Simulation summary

1. abstraction reaction WCl<sub>5</sub> + GeH<sub>3</sub> → WCl<sub>4</sub> + GeH<sub>3</sub>Cl in the gas phase: collision theory for hard spheres 5 Å across (remark: not checked against measurements; no saddle was found, and the real rate may be far lower; one step's saddle wasn't found in DFT) log10 of an upper bound on the high-pressure-limit rate coefficient in cm³ molecule⁻¹ s⁻¹ at 100 °C -9.6, log10 of an upper bound on the high-pressure-limit rate coefficient in cm³ molecule⁻¹ s⁻¹ at 200 °C -9.5, log10 of an upper bound on the high-pressure-limit rate coefficient in cm³ molecule⁻¹ s⁻¹ at 300 °C -9.5, log10 of an upper bound on the high-pressure-limit rate coefficient in cm³ molecule⁻¹ s⁻¹ at 400 °C -9.4
2. gas-phase ligand exchange between WH<sub>2</sub>(O)Cl<sub>2</sub> and BH<sub>3</sub> to form WH<sub>3</sub>(O)Cl and BH<sub>2</sub>Cl: collision-limit rate theory on PW6B95-D3(BJ)//ωB97X-D3(BJ) (remark: not checked against measurements; no saddle was found, and the real rate may be far lower) log10 of an upper bound on the high-pressure-limit rate coefficient in cm³ molecule⁻¹ s⁻¹ at 100 °C -9.5, log10 of an upper bound on the high-pressure-limit rate coefficient in cm³ molecule⁻¹ s⁻¹ at 200 °C -9.4, log10 of an upper bound on the high-pressure-limit rate coefficient in cm³ molecule⁻¹ s⁻¹ at 300 °C -9.3, log10 of an upper bound on the high-pressure-limit rate coefficient in cm³ molecule⁻¹ s⁻¹ at 400 °C -9.3